Simulation summary

With r²SCAN+rVV10, we obtain for 4H-SiC(0001) (top Si atoms each bonded to one H) after replacing 3.1 H/nm² with I (0.98 nm² cell) (remark: from a provisional projection; on the hexagonally stacked one of this polytype's two terraces) a mean ICOHP of the intact back bonds to C before the modification (surface Si bonded to 1 I of the added atoms) of -7.02 eV and a mean ICOHP of the intact back bonds to C after the modification (surface Si bonded to 1 I of the added atoms) of -7.11 eV.